{"compound": "[Sr(C2O4)(OH)(H2O)5]− in water", "system": "distorted dodecahedral, singlet, ligand bound by 2 carboxyl O; ligand, in any protonation state: oxalate", "method": "B3LYP-D4/C-PCM with no outer waters", "shortest Sr–O(carboxyl) bond length [Å]": 2.557, "maximum bond length d(Sr–O) to the ligand's carboxyl oxygen [Å]": 2.575, "bond length R(Sr–OH) [Å]": 2.489, "length of the shortest Sr–OH₂ bond [Å]": 2.631, "maximum Sr–O distance to coordinated water [Å]": 2.847}